Calculations on Mg6GaBi (Amm2) with r2SCAN yield a width of hyperbolic range of 0.00 eV and a mean interband ε2 from 800 to 2500 nm of 77. With r2SCAN, we obtain for CuPdY (C2/m) a width of hyperbolic range of 0.00 eV and a mean interband ε2 from 800 to 2500 nm of 33. Calculations on Ga4Ag8Sr (I4/mmm) with r2SCAN yield a width of hyperbolic range of 0.00 eV and a mean interband ε2 from 800 to 2500 nm of 43. Calculations on RhWP2 (P6_3/mmc) with r2SCAN yield a width of hyperbolic range of 0.00 eV and a mean interband ε2 from 800 to 2500 nm of 15. Calculations on Au5Ba2Ge2 (P4/mmm) with r2SCAN yield a width of hyperbolic range of 0.00 eV and a mean interband ε2 from 800 to 2500 nm of 15. With r2SCAN, we obtain for Cu4Sr2Ge3Sb (P-4m2) a width of hyperbolic range of 0.00 eV and a mean interband ε2 from 800 to 2500 nm of 33. Calculations on Ga3NiBa (Cmcm) with r2SCAN yield a width of hyperbolic range of 0.00 eV and a mean interband ε2 from 800 to 2500 nm of 44. With r2SCAN, we obtain for Al3MoZr2 (R-3m) a width of hyperbolic range of 0.00 eV and a mean interband ε2 from 800 to 2500 nm of 41. Calculations on SnNi5As (P4/mmm) with r2SCAN yield a width of hyperbolic range of 0.00 eV and a mean interband ε2 from 800 to 2500 nm of 46. Calculations on Pt2Sr7Na3 (Cmmm) with r2SCAN yield a width of hyperbolic range of 0.00 eV and a mean interband ε2 from 800 to 2500 nm of 26. With r2SCAN, we obtain for RuLa2CaC4 (C2/m) a width of hyperbolic range of 0.00 eV and a mean interband ε2 from 800 to 2500 nm of 23. Calculations on Bi3SnPd12 (P4/mmm) with r2SCAN yield a width of hyperbolic range of 0.00 eV and a mean interband ε2 from 800 to 2500 nm of 28. With r2SCAN, we obtain for Cu2PtCa2 (Immm) a width of hyperbolic range of 0.00 eV and a mean interband ε2 from 800 to 2500 nm of 19. With r2SCAN, we obtain for IrAg2Zn5 (I4/mmm) a width of hyperbolic range of 0.00 eV and a mean interband ε2 from 800 to 2500 nm of 35. Calculations on Sn4In2NiSr2 (I4/mmm) with r2SCAN yield a width of hyperbolic range of 0.00 eV and a mean interband ε2 from 800 to 2500 nm of 40. With r2SCAN, we obtain for CuInSn2 (R3m) a width of hyperbolic range of 0.00 eV and a mean interband ε2 from 800 to 2500 nm of 68. With r2SCAN, we obtain for Ga6CuPd (C2/m) a width of hyperbolic range of 0.00 eV and a mean interband ε2 from 800 to 2500 nm of 44. Calculations on AlGa6Y2 (P-3m1) with r2SCAN yield a width of hyperbolic range of 0.00 eV and a mean interband ε2 from 800 to 2500 nm of 58. Calculations on InAg2Ca3 (P4/mmm) with r2SCAN yield a width of hyperbolic range of 0.00 eV and a mean interband ε2 from 800 to 2500 nm of 22. Calculations on PdIr3Sc4 (P4/mmm) with r2SCAN yield a width of hyperbolic range of 0.00 eV and a mean interband ε2 from 800 to 2500 nm of 47. Calculations on La3Rh4Ga4 (C2/m) with r2SCAN yield a width of hyperbolic range of 0.00 eV and a mean interband ε2 from 800 to 2500 nm of 43. Calculations on AgCu2Mg8 (C2/m) with r2SCAN yield a width of hyperbolic range of 0.00 eV and a mean interband ε2 from 800 to 2500 nm of 47. Calculations on Ba2Au5Ga4 (Fmmm) with r2SCAN yield a width of hyperbolic range of 0.00 eV and a mean interband ε2 from 800 to 2500 nm of 37. With r2SCAN, we obtain for Zn5PtSc6 (Cmmm) a width of hyperbolic range of 0.00 eV and a mean interband ε2 from 800 to 2500 nm of 23.